r2SCAN gives Sr2PtSn6 (space group P-3m1) a K_0 of 52 GPa.

r2SCAN predicts that Sc8PtCu2 (space group C2/m) has a K_0 of 79 GPa.